Q: What does HSE06 on r2SCAN geometries give for an O atom (bonded to 4 In; 3.38 Å from the defect) (the lower in coupling of 2 such) at interstitial H (charge +1; as a hydroxyl; nearest metals Zn at 2.4 Å, In at 2.6 Å, In at 2.7 Å, In at 3.0 Å and In at 3.1 Å) in amorphous In-Zn mixed oxide with a molar In-to-Zn ratio of 5:1 (remark: such values missed their lab check; a learned potential made the glass)?
A: The quadrupole coupling C_Q of ¹⁷O is -2.67 MHz.